Calculated properties

With DFT-LDA, we obtain for a thin film exposing the (110) face of MnNi2Al3 (about 8 Å thick, with Ga for the outermost Al) a DOS within ~0.2 eV of E_F of 0.468 states/eV per atom, an electron spin polarization in an energy window around E_F of -8.10 % and a highest spin magnetic moment among all atomic sites of 3.398 μ_B. Calculations on a thin film exposing the (110) face of MoMn2Al (about 8 Å thick, with Sn for the outermost Al) with DFT-LDA yield a DOS within ~0.2 eV of E_F of 0.960 states/eV per atom, an electron spin polarization in an energy window around E_F of -42.90 % and a highest spin magnetic moment among all atomic sites of 1.520 μ_B. With rev-vdW-DF2, we obtain for the (001) surface of NiCu3 (space group Pmmn) (17.2 Å film) a DOS within ~0.2 eV of E_F of 0.438 states/eV per atom. Calculations on the (100) surface plane of tetragonal NbRuNiAl (space group I-4m2) (8.0 Å film) with SCAN+rVV10 yield a DOS within ~0.2 eV of E_F of 0.750 states/eV per atom.